hexagonal La2O3 [P-3m1], Al on La's site by DD-RSH-CAM -> distance from the Al atom to its nearest neighbour, O (charge +3) 1.76 Å, displacement of the Al atom from the lattice site (charge +3) 0.62 Å, distance from the Al atom to its nearest neighbour, O (charge +2) 1.75 Å, displacement of the Al atom from the lattice site (charge +2) 0.63 Å, distance from the Al atom to its nearest neighbour, O (charge 0) 1.78 Å, displacement of the Al atom from the lattice site (charge 0) 0.87 Å
the reaction RuCl4* + AlH3* → AlH3Cl* + RuCl3* on Al/Ru-terminated RuAl(110) by optB88-vdW//rev-vdW-DF2 (remark: this method puts whole depositions too far uphill) -> reaction energy (each species adsorbed separately) 0.71 eV
amorphous In-Ga-O with In:Ga = 1:5, O atom (neighbours Ga at 1.85 Å (which has 5 O), Ga at 1.88 Å (5 O), Ga at 1.94 Å (4 O); 2.62 Å from the defect) at an O vacancy (charge 0; the missing O was bonded to 3 Ga; nearest metals Ga at 1.5 Å, Ga at 1.6 Å, Ga at 2.1 Å, Ga at 3.3 Å and Ga at 3.4 Å) by r²SCAN (remark: not checked against measurements; a learned potential made the glass; with the core hole its sign may differ) -> initial-state O 1s binding-energy shift (relative to its element's mean in the defect-free film) 0.43 eV, initial-state O 1s binding-energy shift (relative to the same atom without the defect) 0.54 eV
B3 aluminum phosphide, point defect K_i by DD-RSH-CAM (remark: a lower state may be missing; this method missed its lab check) -> highest stable charge 1 e, lowest stable charge 0.00 e
monoclinic zirconium dioxide, Mg_Zr-Ti_Zr, charge -1, spin 1/2, about C1 symmetry, nucleus: Mg with 6 O at 2.10 to 2.27 Å, part of the defect, 2.17 Å from the atom with the most spin by r2SCAN on HSE06 geometries (remark: this charge is never the stable one) -> quadrupole coupling eQVzz/h of ²⁵Mg -5.92 MHz, net spin on the atom (in its Voronoi cell) -0.004 electrons
2×1-reconstructed Ge(001), otherwise H-terminated, reaction Cl* + H* → HCl(g) (recombinative desorption) at facing atoms of two dimer rows (Ge-Cl and Sn-H), 2.56 nm² cell by r2SCAN+rVV10 (remark: this method missed its lab check on barriers) -> activation barrier 1.94 eV, reverse barrier (from the adsorbed products) 0.09 eV, overall barrier (largest rise from any state to a later one, desorption included) 2.06 eV
reaction Ru(Me-amd)2(CO)2* → Ru(Me-amd)(CO)2* + Me-amd* on Ru(0001) precovered with 13.2 Al per nm², 1.59 nm² cell, Me-amd: N,N'-dimethylacetamidinate by RPBE//rev-vdW-DF2 (remark: the surface itself rearranges; the search may have missed a lower arrangement of the layer; the clean surface was searched harder than the layer; DFT didn't follow the whole path; it binds differently on the clean surface) -> energy of the transition state less that on the clean surface, both relative to the gas 1.43 eV
α-aluminum oxide [R-3c], Y_Al-V_Al, charge 0, spin 1/2, about C1 symmetry, nucleus: Al with 6 O at 1.86 to 1.94 Å, 1.89 Å from the atom with the most spin by r2SCAN on HSE06 geometries (remark: a lower, rearranged state exists; the isotropic part lacks core polarization) -> isotropic ²⁷Al hyperfine coupling a -18.6 MHz, axial ²⁷Al hyperfine coupling b (A∥ = a + 2b) 0.88 MHz
monoclinic gallium(III) oxide, In_Ga-O_i, charge -1, spin 1/2, on the Ga site with 6 O at a mean 2.00 Å, about C1 symmetry, nucleus: Ga with 5 O at 1.85 to 2.10 Å, 2.1 Å from the atom with the most spin, mean of 2 alike by DD-PBE0 on HSE06 geometries (remark: this charge is never the stable one) -> quadrupole coupling eQVzz/h of ⁶⁹Ga -23.6 MHz, net spin on the atom (in its Voronoi cell) -0.009 electrons
AlN(0001), with three F for every four top Al atoms, surface Al atom (bonded to 3 N and F; 1.8 Å below the adsorbate-free surface's top heavy atom; one of 2 alike) beside intact adsorbed MeOH, coverage 1.00 per nm² by r2SCAN ΔSCF on r2SCAN+rVV10 geometries (remark: its lab check passed, but had no case like this; the slab has an unscreened polarization field; the slab's own field lowers the top's lines by roughly 0.55 eV against the substrate's; a bond of the surface opens) -> core-level Al 2p3/2 binding-energy shift (relative to the substrate's own line) 1.01 eV, initial-state part of the Al 2p3/2 shift (relative to the substrate's own line) 0.73 eV
monoclinic hafnia, In_Hf-In_Hf, charge -1, spin 1/2, about C1 symmetry, nucleus: In with 7 O at 2.11 to 2.31 Å, part of the defect, 2.19 Å from the atom with the most spin, mean of 2 alike by PBEsol on HSE06 geometries (remark: this charge is never the stable one) -> quadrupole coupling eQVzz/h of ¹¹⁵In 85.2 MHz, net spin on the atom (in its Voronoi cell) -0.003 electrons
cubic cobalt monosilicide [P2_13], freestanding 0.62-nm-thick (110)-oriented thin film, 12 atomic layers, both faces Si-terminated and cut 0.58 Å above the next Co/Si layer, with 3.7 H atoms/nm² adsorbed in an ordered layer on the top face by RPBE on rescaled r2SCAN geometries (remark: this method missed its lab check on elements' work functions) -> work function (mean of the top and bottom faces) 4.83 eV
the gas-phase dissociative electron attachment e⁻ + SeMe(NiPr2) → Se(NiPr2) + CH3⁻ by CCSD(T)//ωB97X-D3(BJ) (remark: not checked against measurements) -> thermochemical threshold energy at 0 K 2.07 eV
the reaction NiCp(NO)* → Ni(cyclo[CCHCHCHCH])(NO)* + H* on Ni-terminated δ-Ni2Si(100) (axes b < a < c) precovered with 2.9 N(CH3)2 per nm², 1.05 nm² cell by harmonic transition-state theory on r2SCAN+rVV10//rev-vdW-DF2 (remark: the same calculation in rev-vdW-DF2 missed its lab check on clean surfaces' barriers; the surface itself rearranges; may be too fast, as any rise to the separated fragments isn't counted) -> log10 of the reaction probability per collision from the gas (300 °C, if the layer doesn't block it) 0.0
amorphous In-Zn-O with In:Zn = 1:3, Zn atom (neighbours O at 1.96, 2.07 and 2.09 Å; H at 1.67 Å; nearest metal Zn at 2.84 Å; 1.67 Å from the defect) at an O vacancy holding one H (charge -1; as H on metal; the missing O was bonded to 3 In and 1 Zn; nearest metals In at 1.6 Å, In at 2.0 Å, Zn at 2.3 Å, In at 2.7 Å and In at 3.6 Å) by LAK on r2SCAN geometries (remark: such values missed their lab check; a learned potential made the glass; it may ionize in a larger cell; metals trap two of the electrons, and in HSE06 such forms are almost never as stable as charge +1) -> quadrupole coupling C_Q of ⁶⁷Zn -25.6 MHz, field-gradient asymmetry η 0.34
Si-O bond breaking by H2O, with assistance from H3PO4, in the water-solvated SiF3-OSi(OH)F2 cluster model of SiO2, 3 further explicit waters, etchant at 1 mol/L, associative path by PBE0-D3(BJ)/SMD//B3LYP-D4 (remark: this method missed its lab check; no saddle was found, so a constrained structure stands in for it) -> Gibbs energy of the first transition state relative to the separated reactants (Si-O forms, 25 °C) 13.7 kJ/mol
interstitial B at the coincidence interface of Si-terminated CoSi2(111) with bcc Ta(110), one solute atom per 1.22 nm², matched at 5:8 surface cells, rotated by 24.7°, Ta strained by 0.5% and -1.5% by r²SCAN (remark: not checked against measurements; an idealized interface, with no sites tried inside the Ta; it's nearly two separate defects in one place; on the faces it's nearly two separate defects; the conductor would break within itself first) -> free-surface segregation energy from its most stable form, which pushes one Co off its site into an interstice, in bulk CoSi2 (negative if bound) (solute on the CoSi2 fracture surface) -0.94 eV
tetragonal zirconium silicate [I4_1/amd], point defect Al_Si, charge 0, spin 1/2, about Cs symmetry, nucleus: Zr with 8 O at 2.10 to 2.36 Å, 2.36 Å from the atom with the most spin by DD-PBE0 on HSE06 geometries (remark: a lower, rearranged state exists; the isotropic part is numerically unsure by about 3 MHz; the isotropic part lacks core polarization) -> isotropic ⁹¹Zr hyperfine coupling a 6.14 MHz
gas-phase formation of InF3 and CH4 from In(CH3)F2 and HF by protonolysis by PW6B95-D3(BJ)//ωB97X-D3(BJ) -> reaction enthalpy at 298 K -30.7 kJ/mol
amorphous Ga-Zn-O with Ga:Zn = 5:1, Ga atom (neighbours O at 1.80, 1.83, 1.86 and 1.87 Å; nearest metal Ga at 3.04 Å; 3.36 Å from the defect) at an O vacancy holding one H (charge 0; as H on metal; the missing O was bonded to 2 Ga and 1 Zn; nearest metals Ga at 1.6 Å, Zn at 2.1 Å, Ga at 2.8 Å, Ga at 3.1 Å and Ga at 3.2 Å) by LAK on r2SCAN geometries (remark: a learned potential made the glass; this form is never the stable one in HSE06) -> net s spin on the atom (in its PAW sphere) 0.005 electrons, net p spin on the atom (in its PAW sphere) 0.005 electrons, net d spin on the atom (in its PAW sphere) 0.001 electrons
diamond cubic silicon [Fd-3m], Au_Si-Ge_Si, net spin 3 μB at charge 0 and 2 μB at charge -1, in a metastable form at charge -1 by r²SCAN (remark: the spin is unsure; the pair isn't bound at some charges; the carrier changes its orbital on the way; from an extrapolated curve; such barriers missed their lab check, and real ones can be far lower) -> classical capture barrier from the configuration-coordinate curves (electron capture at charge 0) 0.01 eV, classical capture barrier from the configuration-coordinate curves (hole capture at charge -1) 0.46 eV
amorphous In-Ga-O with In:Ga = 2:1, In atom (bonded to 5 O; 3.45 Å from the defect) at interstitial H (charge -1; as H on metal; nearest metals In at 1.8 Å, In at 2.0 Å, In at 2.1 Å, Ga at 3.2 Å and In at 3.5 Å) by r²SCAN (remark: not checked against measurements; a learned potential made the glass; usually not the lowest form at this charge; without the cell's charged background, about 0.2 eV higher per unit of positive charge; with the core hole its sign may differ) -> initial-state In 1s binding-energy shift (relative to its element's mean in the defect-free film) 0.43 eV, initial-state In 1s binding-energy shift (relative to the same atom without the defect) 0.38 eV
the transition state of the gas-phase protolysis Zn(C2H5)2 + H2O2 → Zn(C2H5)(OOH) + C2H6, singlet path by ωB97X-D3(BJ) -> H-C distance (forming bond) 1.38 Å, H-C Mayer bond order (forming bond) 0.46
hydroxylated bixbyite In2O3(111), with 3.4 bridging OH per nm², gain peak (mostly the O-H stretch of hydrogen-bonded OH bonded to three In) in the infrared difference spectrum (after less before, reacting groups only, field normal to the surface, 20 cm-1 line width) of the step O-H* + HfCl4 → O-HfCl3* + HCl, 1.8 nm² cell by r2SCAN+rVV10 (remark: such values missed their lab check in r2SCAN+rVV10; the product may have lower forms) -> harmonic wavenumber 3561 cm-1
[La(C2H4NO2)(OH)(H2O)6]+ in water, square antiprismatic, singlet, ligand bound by 1 carboxyl O; ligand, in any protonation state: glycinate by ωB97M-V/SMD//B3LYP-D4 with 12 explicit outer waters -> total intrinsic atomic orbital charge on the outer waters 0.02 e
rutile germania, point defect N_O, net spin 1 μB at charge 0 and 0 μB at charge -1 by HSE06 (remark: such barriers missed their lab check, and real ones can be far lower) -> classical capture barrier from the configuration-coordinate curves (electron capture at charge 0) 0.03 eV, Marcus capture barrier (electron capture at charge 0) 0.03 eV, Marcus capture barrier (hole capture at charge -1) 0.23 eV
ZnF2 (110) surface, reaction Zn(CH3COO)* + F* → Zn vacancy + ZnF(CH3COO)(g) at a top Zn atom (originally bonded to 5 F), 1.65 nm² cell by r2SCAN+rVV10 (remark: not checked against measurements) -> desorption energy of the etch product 4.53 eV
gas-phase formation of Ti(OH)3Br and HBr from Ti(OH)2Br2 and H2O by protonolysis by ωB97X-D3(BJ) -> reaction entropy at 298 K and 1 bar 3.5 J/(mol K), zero-point contribution to the reaction enthalpy -8.8 kJ/mol
Si3N4 on the polar planes of GaN, N atom (bonded to 1 H at 1.02 Å and 3 Ga at 1.93 to 1.95 Å; bonded to the added H; 0.9 Å into the GaN from the interface at the N face (000-1) of GaN) at interstitial H (charge +1; 0.2 Å into the amorphous Si3N4 from the interface at the N face (000-1) of GaN) in a stack by HSE06 ΔSCF (remark: atoms' shifts narrowly missed their lab check; one small model of the interface) -> core-level N 1s binding-energy shift (relative to the same atom without the defect) 2.65 eV
orthorhombic zirconium disilicide [Cmcm], Ru diffusion by exchange with a vacancy, on Zr's site, paired with a vacancy of Zr, axes c < a < b by r²SCAN (remark: not checked against measurements; activation energies built on it missed their lab check) -> migration barrier (along [100]) 3.66 eV, upper bound on the migration barrier (within the (010) plane) 3.89 eV, upper bound on the migration barrier (in all three dimensions) 5.23 eV, top of the highest hop in which the guest moves (above the lowest guest-vacancy pair) 3.66 eV
Ir(C2H4)2(acetylacetonato) complex on Ir(111) pre-dosed with 6.2 CH3 per nm², 1.61 nm² cell, acac: acetylacetonate by optB88-vdW//rev-vdW-DF2 (remark: the same calculation in rev-vdW-DF2 missed its lab check on clean surfaces; it may split as it lands; it binds differently on the clean surface) -> change in adsorption energy from the clean surface (positive if weaker) 1.50 eV
cubic ScAl [Pm-3m], freestanding 0.95-nm-thick (110)-oriented thin film, 4 atomic layers, 300 K, current along [001] by PBEsol on rescaled r2SCAN geometries (remark: not checked against measurements) -> ballistic conductance per width (Fermi level shifted by -0.2 eV) 3.64 G₀/nm, ballistic conductance per width (Fermi level shifted by -0.1 eV) 4.54 G₀/nm, ballistic conductance per width (Fermi level shifted by +0.1 eV) 5.45 G₀/nm, ballistic conductance per width (Fermi level shifted by +0.2 eV) 6.10 G₀/nm